Q: What does r²SCAN+D3(BJ) give for trigonal NbSn3S8 in P-3m1 (at p = 0.5 GPa)?
A: The unit-cell parameter a is 7.294 Å, the cell parameter along the c axis is 5.780 Å, the calculated density is 4.399 g/cc, the mean nearest-neighbor separation is 2.520 Å, the shortest S–neighbor distance in the first coordination shell is 2.488 Å and the longest center-to-vertex distance in the S coordination polyhedron is 2.579 Å.

Task: estimate the HSE12s result for orthorhombic OsOI2 in Immm.
Answer: DOS within ~0.2 eV of EF 0.263 states/eV per atom and Fermi velocity averaged over the Fermi surface 7.433 10⁵ m/s

Q: What does GGA-PBEsol give for tetragonal Ni2CuAl in P4/mmm (remark: without LO-TO splitting)?
A: The highest Γ-point phonon frequency is 331 1/cm.

Q: What does r²SCAN give for rhombohedral Rb2Na2HgAs2 in R-3m (lattice fixed to that of K2Na2HgAs2) (remark: without LO-TO splitting)?
A: The highest Γ-point phonon frequency is 258 1/cm.